First-principles data

CuTeSe3 [P-1, No. 2] | r2SCAN+rVV10 | Se 4p electron count per atom (filled states) 4.4 | centroid of the occupied Se 4p PDOS (EF = 0) -3.31 eV